Crystal; Space group; Case; measured; Functional; Remark; Result
orthorhombic NiAl (nickel monoaluminide); Amm2, orthorhombic; on the lattice of AgAl; -; DFT-PBEsol; -; electronic DOS in a window of about ±0.2 eV centered on the Fermi energy 0.605 states/eV per atom
trigonal In2GaAl3Sb6; P3m1, trigonal; -; -; DFT-PBEsol; -; "elastic tensor component C44 20.45 GPa; ν_H 0.281; empirically estimated Vickers hardness 3.763 GPa; longitudinal wave velocity of the polycrystalline aggregate 4.051 km/s; polycrystalline shear wave velocity 2.235 km/s; Debye temperature (elastic) 236.5 K"
CdZnSi2As4; I-4; +2% biaxial strain in the (100) plane; -; DFT-HSE06; -; "calculated smallest direct gap 1.472 eV; E_strained − E_unstrained 6.218 meV/atom; mean in-plane stress σ_∥ (positive = tensile) 2.136 GPa"
tetragonal Na2HgSiSe4; I-42m, tetragonal; -; -; DFT-r2SCAN; without LO-TO splitting; ω_max(Γ) 430 1/cm
tetragonal HfV2WO10; P4, tetragonal; -; -; r2SCAN+rVV10; -; volume 12.9 Å3/atom
FeCo2AlC; P4/mmm; -1% biaxial strain in the (100) plane; -; MACE-MPA-0 (machine-learned potential); without LO-TO splitting; ω_max(Γ) 629 1/cm
zinc blende beryllium selenide; -; -1.5% biaxial strain in the (001) plane; unstrained BeSe (zincblende, F-43m): smallest direct gap = 5.5 eV (direct gap at zone centre); DFT-r2SCAN; -; calculated smallest direct gap 5.109 eV
rhombohedral TaMo6; R-3m, rhombohedral; +2% biaxial strain in the (0001) plane; -; r2SCAN+SOC; -; "electronic DOS in a window of about ±0.2 eV centered on the Fermi energy 0.489 states/eV per atom; E_strained − E_unstrained 15.37 meV/atom; mean in-plane stress σ_∥ (positive = tensile) 7.667 GPa"
orthorhombic Pt3CdO6; Cmmm, orthorhombic; -; -; PET-OMat-S+D3(BJ) (machine-learned potential); -; "average κ_L at 300 K 39.35 W m⁻¹ K⁻¹; lattice thermal conductivity (κ_xx + κ_yy + κ_zz)/3 at 300 K with one isotope per element 40.50 W m⁻¹ K⁻¹"
rhombohedral BaSiO3 (barium metasilicate); R-3m, rhombohedral; -3% uniaxial strain along [1-100]; -; r2SCAN+D4; -; "E_strained − E_unstrained 8.535 meV/atom; uniaxial stress σ (positive in tension) -7.902 GPa"
AlB3P2As2; P3m1; +2% biaxial strain in the (0001) plane; -; HSEsol; -; volume 14.8 Å3/atom
tetragonal Cu2ZnPbS4; I-42m, tetragonal; -; -; rSCAN; -; electronic DOS in a window of about ±0.2 eV centered on the Fermi energy 0.261 states/eV per atom